Calculated properties

amorphous indium-gallium oxide (2:1 In:Ga), O atom (neighbours In at 2.05 Å (which has 6 O), In at 2.12 Å (6 O), In at 2.17 Å (6 O), In at 2.65 Å (5 O); 2.75 Å from the defect) at an O vacancy (charge 0; the missing O was bonded to 2 In and 1 Ga; nearest metals In at 1.6 Å, Ga at 1.7 Å, In at 2.6 Å, In at 3.3 Å and In at 3.6 Å) / LAK ΔSCF on r2SCAN geometries (remark: not checked against measurements; a learned potential made the glass) / core-level O 1s binding-energy shift (relative to its element's mean in the defect-free film): -0.24 eV
α-cristobalite SiO₂(101) with a single-silanol density of 4.9 nm⁻², band of the Si-O stretch of OH bonded to Si and Zn (one mode per cell) at the reacting site before the step Zn-O-H* + Hf(NMe2)4 → Zn-O-Hf(NMe2)3* + HNMe2 (earlier: ZnMe2 binds at O-H and loses Me as CH4, then H2O replaces the grafted group's Me with OH, releasing CH4), cell area 1.6 nm² / DFT-PBEsol / mean length of the stretching bonds: 1.670 Å
amorphous In-Ga-Zn-O (In:Ga:Zn = 1:3:2), Zn atom (bonded to 4 O; 2.57 Å from the defect) at interstitial H (charge +1; as a hydroxyl; nearest metals Ga at 2.4 Å, Zn at 2.6 Å, Ga at 2.7 Å, Ga at 2.9 Å and Zn at 3.0 Å) / DFT-r2SCAN (remark: such values missed their lab check; a learned potential made the glass) / quadrupole coupling C_Q of ⁶⁷Zn: 16.8 MHz / field-gradient asymmetry η: 0.71
O diffusion along the Σ13 (510)[001] symmetric tilt grain boundary in fcc Cu / DFT-PBEsol (remark: the same calculation in r2SCAN missed its lab check) / activation energy including any defect formation (along [001]): 0.33 eV / activation energy including any defect formation (along [1-50]): 1.44 eV / activation energy in the easiest direction minus the bulk's: -0.24 eV / activation energy in the easiest direction minus the bulk's, plus the segregation energy: -1.56 eV
aminated m-HfO₂(001) (3.8 μ-NH₂ nm⁻², 3.8 μ-OH nm⁻²), reacted hexafluoroacetylacetone (enol) (split into C5HF6O2 (on Hf) and H (on O)), surface coverage 0.95 nm⁻² / r2SCAN on r2SCAN+rVV10 geometries (remark: the surface is metastable, as it has a lower form; other products may be lower) / shift of the vacuum level by the adsorbate (relative to the adsorbate-free surface): 0.78 eV
an O vacancy near the interface of HfSiO4 on Si(001), 2.7 Å into the amorphous HfSiO4 from interface 1, the upper (001) face of Si against HfSiO4, at a site bonded to 2 Hf + 1 Si, Fermi level at the VBM of Si, against O2 molecules / DFT-HSE06 (remark: one site in one model; not checked against measurements) / formation energy (charge 0): 6.36 eV
Si vacancy defect near the (001) Si/Si₂N₂O interface, 0.9 Å into the Si from interface 2, at a site bonded to 1 N + 1 O + 2 Si / TASK (remark: one site in one model; one charge is only metastable; its rebonding leaves an atom further out short of a bond; the same calculation in HSE06 missed its lab check) / transition level above valence band of Si (+2/+1): -0.49 eV
amorphous gallium-zinc oxide (1:1 Ga:Zn), Ga atom (bonded to 4 O; 3.98 Å from the defect) at interstitial H (charge -1; as H on metal; nearest metals Ga at 1.5 Å, Zn at 2.1 Å, Ga at 2.7 Å, Zn at 2.9 Å and Ga at 3.1 Å) / LAK on r2SCAN geometries (remark: such values missed their lab check; a learned potential made the glass; usually not the lowest form at this charge) / quadrupole coupling C_Q of ⁷¹Ga: 10.7 MHz